With r2SCAN ΔSCF, we obtain for a Zn atom (neighbours O at 2.00, 2.01, 2.13 and 2.32 Å; H at 1.74 Å; nearest metal In at 3.11 Å; 1.74 Å from the defect) at an O vacancy with one H 3.3 Å away (charge -1; as H on metal; the missing O was bonded to 3 In and 1 Zn; the metals nearest to the vacant site are In at 1.8 Å, In at 1.9 Å, In at 2.0 Å, In at 3.4 Å and In at 3.5 Å) in amorphous InZnO_x (In/Zn = 2/1) (remark: not checked against measurements; a learned potential made the glass; metals trap two of the electrons, and in HSE06 such forms are almost never as stable as charge +1; without the cell's charged background, about 0.2 eV higher per unit of positive charge) a ΔE_B(Zn 2p) with respect to the pristine-film Zn average of 0.24 eV.
With HSE06-D3(BJ)//r2SCAN+rVV10 with a ωB97M-V cluster correction, we obtain for the reaction I* + H* → HI(g) (recombinative desorption) at two top atoms that face each other across a trough (Ge-I and Sn-H) on otherwise H-covered Ge(110) (1.36 nm² cell) (remark: r2SCAN+rVV10 missed its lab check on barriers; no saddle was found) an activation energy E_a of 2.83 eV.
Calculations on an O atom (bonded to 1 In, 1 Ga and 1 Zn; 3.30 Å from the defect) at interstitial H (charge -1; as a hydroxyl; nearest metals Zn at 2.3 Å, Zn at 2.4 Å, In at 2.4 Å, Zn at 2.5 Å and Ga at 3.3 Å) in a-In–Ga–Zn–O with cation ratio In:Ga:Zn = 2:1:2 with DFT-r2SCAN (remark: such values missed their lab check; a learned potential made the glass; it may ionize in a larger cell; metals trap two of the electrons, and in HSE06 such forms are almost never as stable as charge +1) yield a ¹⁷O NMR quadrupolar coupling parameter C_Q of 4.34 MHz and an electric field gradient asymmetry parameter of 0.22.
With optB88-vdW on rev-vdW-DF2 geometries, we obtain for an ordered monolayer of the thiol C18H38S (R-SH → RS* + ½ H2, R = octadecyl) on bare (110)-oriented NiAl surface (4.33 molecules per square nanometre, with 1 in the computational cell) (remark: this kind of calculation missed its lab check; such changes were mostly too negative; noisy by about 0.05 eV) a Φ_coated − Φ_uncoated of -1.62 eV.
With r2SCAN with HSE06 band edges, we obtain for a substitutional Cr impurity at the Al site in Al₇BN₈ [Cm] (ordered alloy, 4b site with 4 N nearest neighbors at an average distance of 1.90 Å, chemical potentials set to those of the pure elements) (remark: not checked against measurements) a defect formation enthalpy with the Fermi energy at midgap of 2.66 eV and a preferred defect charge q with the electron chemical potential at mid-gap of 1 e.
With LAK on r2SCAN geometries, we obtain for a Ga atom (bonded to 5 O; 3.91 Å from the defect) at an O vacancy (charge 0; the missing O was bonded to 1 In and 2 Ga; nearest metals In at 1.6 Å, Ga at 1.7 Å, Ga at 2.4 Å, Ga at 3.2 Å and Ga at 3.7 Å) in amorphous In-Ga oxide (In:Ga = 1:2) (remark: such values missed their lab check; a learned potential made the glass) a ⁷¹Ga quadrupole coupling C_Q (eQV_zz/h) of 17.1 MHz.
With r2SCAN on HSE06 geometries, we obtain for Mg on Al's site next to Y on Al's site in alpha-Al2O3 [R-3c] (charge 0, spin 1/2, about C1 symmetry, nucleus: Al with 6 O at 1.85 to 1.98 Å, 1.87 Å from the atom with the most spin) (remark: the isotropic part lacks core polarization) an isotropic component of the aluminum-27 hyperfine interaction of -14.8 MHz and a ²⁷Al dipolar hyperfine coupling b (A_∥ = a_iso + 2b) of 0.67 MHz.
With rev-vdW-DF2//r2SCAN+rVV10, we obtain for the etch reaction InF3(s) + H2O(g) → InF2(OH)(g) + HF(g) of InF₃ bulk phase [R-3c] (remark: only r2SCAN+rVV10 has a lab check's verdict) an overall reaction energy per removed atom of 3.14 eV.